{"compound": "tetragonal CsNdTa2O7", "space_group": "P4/mmm", "method": "r2SCAN", "D_calc [g/cm3]": 7.27, "decomposition energy (negative if stable) [meV atom⁻¹]": 27}
{"compound": "cubic ScRuZn6", "space_group": "Fm-3m", "method": "PBE", "D_calc [g/cm3]": 7.38, "decomposition energy (negative if stable) [meV atom⁻¹]": 134, "cohesive energy (E_coh) [eV per atom]": 2.28, "density of states at the Fermi level [per eV per atom]": 0.73}
{"compound": "rhombohedral Mn3Cr3Se8", "space_group": "R-3m", "method": "r2SCAN+rVV10", "D_calc [g/cm3]": 5.24, "decomposition energy (negative if stable) [meV atom⁻¹]": 14, "cohesive energy (E_coh) [eV per atom]": 3.95, "density of states at the Fermi level [per eV per atom]": 0.18}
{"compound": "chalcopyrite-type AgFeS2", "method": "r2SCAN", "D_calc [g/cm3]": 4.55, "decomposition energy (negative if stable) [meV atom⁻¹]": -30, "cohesive energy (E_coh) [eV per atom]": 3.80, "expt.": "density 4.53 g/cm³ (chalcopyrite)"}